{"formula": "Ru6GeSi5", "sg": "Pmmm", "xc": "BLYP", "N(E) within ~0.4 eV of EF [states/eV per atom]": 0.184}
{"formula": "AgGa7", "sg": "Fm-3m", "case": "neutral point defect H_i, 32-site supercell", "xc": "HSE", "remark": "doubtful", "N(E) within ~0.4 eV of EF [states/eV per atom]": 0.328}